Computed values

According to MS2, Mo1 Nb1 S2 Se2 (space group P-6m2) (-1.5% biaxial strain in the (0001) plane) has an electronic DOS in a window of about ±0.2 eV centered on the Fermi energy of 0.495 states/eV per atom.
At the PBE+U level, Ba2 O6 Ta1 Ti1 (space group P4/mmm) shows a volume of 13.8 Å^3/atom.
According to DFT (PBEsol), Hf1 N4 Ti2 Zr1 (space group Cm) (+1.5% uniaxial strain along [010]) has a lattice constant a of 10.22 Å, a lattice parameter b of 3.145 Å, a c-axis lattice parameter of 5.361 Å, a crystallographic density Dx of 8.243 g/cm^3, an average distance from each atom to its closest neighbor of 2.138 Å and a shortest N nearest-neighbour distance of 2.106 Å.
According to MACE-MPA-0 (machine-learned potential), Li4BaSe2I2 (space group P4/mmm) has an isotropic shear modulus μ (Hill approximation) of 10.45 GPa, a Hill-averaged Young's modulus of 27.10 GPa, a stiffness matrix element C11 of 41.82 GPa, a stiffness matrix element C12 of 18.41 GPa, a stiffness matrix element C13 of 13.78 GPa and a stiffness matrix element C33 of 28.93 GPa.
At the DFT-LDA level, Föppl-structure LiO (+0.75% biaxial strain in the (0001) plane) shows a direction-averaged optical dielectric constant of 3.198, a zero-frequency electronic refractive index (directional average) of 1.788 and an optical anisotropy Δn (ne − no) of 0.327.
At the PBE+D3(BJ) level, In4 S3 Se1 (space group Pm) shows a volume of 24.1 Å^3/atom.
At the SevenNet-l3i5 (machine-learned potential) level, Al2PAs (space group R-3m) shows a bulk modulus B0 of 90 GPa.
At the DFT (PBEsol) level, WSnS2Te2 (space group Imm2) (+0.5% biaxial strain in the (100) plane) shows a volume of 27.8 Å^3/atom.
At the r2SCAN meta-GGA level, Al4NPAs2 (space group R3m) (on the lattice of Ga4NPAs2) shows an average distance from each atom to its closest neighbor of 2.233 Å and an average Al-site bond length (first coordination sphere) of 2.317 Å.
According to DFT (PBEsol), BiAlO3 (space group R3m) (at 5 GPa) has an electron effective mass m* of 0.28 mₑ.
According to DFT-LDA, a sheet of BiSbTe3 (+4.5% biaxial strain in its plane) has a conduction band minimum below the vacuum level of 5.25 eV.
At the SevenNet-l3i5 (machine-learned potential) level, C1 N1 Th1 (space group C2/m) (+1% biaxial strain in the (100) plane) shows a strain energy per atom of 1.392 meV per atom and a mean in-plane normal stress in the tension-positive convention of 1.321 GPa.
At the DFT (PBE) level, MnFeNi6 (space group P4/mmm) (+1.2% biaxial strain in the (001) plane) shows a lattice constant a of 5.087 Å, a c-axis lattice parameter of 3.514 Å, a crystallographic density Dx of 8.453 g/cm^3, an average distance from each atom to its closest neighbor of 2.507 Å, a shortest Ni nearest-neighbour distance of 2.499 Å and a longest Ni bond length in the first coordination shell of 2.575 Å.
At the DFT (PBEsol) level, Ni3 Ru1 Si4 (space group R3) shows a ΔEf of -0.61 eV per atom.
At the AM05 level, Ba2 La1 Nb1 O6 (space group C2/m) (-1.5% biaxial strain in the (010) plane) shows an electron effective mass m* of 0.75 mₑ.
At the r2SCAN meta-GGA level, C2 Nb1 Si1 (space group P63mc) shows a density of states at the Fermi energy of 0.393 states/eV per atom.